Simulation summary

Task: estimate the r2SCAN+rVV10 result for a Ni-for-Cd substitution (Ni_Cd) in cadmoselite (cadmium(II) selenide).
Answer: d_NN(Ni–Se) at q = 0 2.41 Å and off-center displacement of Ni (charge state 0) 0.11 Å

Task: estimate the HSE06 on r2SCAN geometries result for an In atom (bonded to 6 O; 2.62 Å from the defect) at an O vacancy with one H 2.1 Å away (charge -1; as H on metal; the missing O was bonded to 3 In; the metals nearest to the vacant site are In at 1.6 Å, In at 1.8 Å, In at 2.1 Å, In at 3.6 Å and In at 3.8 Å) in glassy In2O3 (remark: such values missed their lab check, which had only other elements; a learned potential made the glass; it may ionize in a larger cell; metals trap two of the electrons, and in HSE06 such forms are almost never as stable as charge +1).
Answer: C_Q (e²qQ/h) of ¹¹⁵In -286 MHz